First-principles data

r2SCAN meta-GGA predicts that KNa2GaO3 (space group Pnma) has a low-frequency dielectric constant of 13.2.
r2SCAN meta-GGA gives BaCaAg4 (space group P6/mmm) a room-temperature resistivity of 14.0 μΩ cm.
r2SCAN+rVV10 predicts that CoCs2S2 (space group Ibam) (for T = 300 K) has a 100 × F_cubic/F_harmonic at classical thermal displacements of 26, a Γ_4ph as a percentage of Γ_total for heat-carrying phonons of 11 and a tunnelling contribution as a percentage of thermal conductivity of 8.
r2SCAN meta-GGA predicts that Mg3Ga2S6 (space group R3) has an ordinary refractive index of 2.098 and a refractive index for polarisation parallel to the c-axis of 2.081.
r2SCAN meta-GGA gives half-Heusler TaFeSb (space group F-43m) a piezoelectric stress coefficient e_33 maximized over crystal orientation of 1.82 C m⁻², a maximum longitudinal piezoelectric strain coefficient of 10.9 pC/N, a maximum piezoelectric strain constant in shear of 18.9 pC/N, an absolute value of the hydrostatic piezoelectric charge coefficient of 0.0 pC/N, a longitudinal g_max of 32.8 mV m/N and a highest thickness coupling coefficient k_t² of 3.5 %.
r2SCAN and PBEsol+U predicts that Cu4MnSi2S7 (space group C2) has an elastic stiffness C46 of -1.2 GPa.
r2SCAN meta-GGA predicts that Cu2SrBaSe2F2 (space group P4mm) has a low-frequency dielectric constant of 12.7.
r2SCAN+rVV10 gives Ba3SiS5 (space group I4/mcm) (for T = 300 K) a frequency below which phonons contribute 50% of κ_L of 39 cm^-1 and a frequency below which phonons contribute 90% of κ_L of 154 cm^-1.